Simulation summary

Formula, System, Method, Remark, "Eth (thermochemical, 0 K) [eV]"
fragmentation of an isolated Si(O)H(OH) molecule into Si(O)H⁻ and OH upon electron attachment, -, ωB97M-V//ωB97X-D3(BJ), not checked against measurements, 3.39
the gas-phase dissociative electron attachment e⁻ + RuO2F → RuO2 + F⁻, -, CCSD(T)//ωB97X-D3(BJ), not checked against measurements; some of this molecule's thresholds have a large triples correction, 0.79
gas-phase dissociative ionization e⁻ + c-C4H6F2 → C4H6F (SMILES F[C]1CCC1) + F⁺ + 2 e⁻, "parent molecule: 1,1-difluorocyclobutane", CCSD(T)//ωB97X-D3(BJ), -, 22.56
gas-phase dissociative ionization e⁻ + GeCl3(SMe) → GeCl3⁺ + SMe + 2 e⁻, -, ωB97M-V//ωB97X-D3(BJ), not checked against measurements, 11.51
the gas-phase dissociative electron attachment e⁻ + CuCp(PH3) → CuCp⁻ + PH3, -, PBE0-D3(BJ)//ωB97X-D3(BJ), not checked against measurements; a structure keeps a stray imaginary mode, 0.96
gas-phase dissociative ionization e⁻ + InCl3(py) → InCl2(py) + Cl⁺ + 2 e⁻, py: pyridine, ωB97M-V//ωB97X-D3(BJ), not checked against measurements, 17.04
gas-phase dissociative electron attachment e⁻ + W(tBu)F5 → W(tBu)F4⁻ + F, -, r²SCAN-D4//ωB97X-D3(BJ), not checked against measurements, 2.89
the gas-phase dissociative ionization e⁻ + InCl2(NSi2H6) → InCl(NSi2H6) + Cl⁺ + 2 e⁻, -, r²SCAN-D4//ωB97X-D3(BJ), not checked against measurements, 16.74
gas-phase dissociative electron attachment e⁻ + GeH2MeCl → GeH2Cl + CH3⁻, -, r²SCAN-D4//ωB97X-D3(BJ), not checked against measurements, 3.24
the gas-phase dissociative electron attachment e⁻ + WOI2 → WI2⁻ + O, -, B2GP-PLYP-D3(BJ)//ωB97X-D3(BJ), not checked against measurements, 5.67
reaction SnF2(OH)(g) + e⁻ → SnF(OH)(g) + F⁻(g), -, B2GP-PLYP-D3(BJ)//ωB97X-D3(BJ), not checked against measurements, -0.76
electron-impact ion-pair formation from gas-phase Mo(C2H4)(CO) producing Mo(C2H4)⁻ and CO⁺, -, r²SCAN-D4//ωB97X-D3(BJ), not checked against measurements; a ground state's spin is unsure, 14.89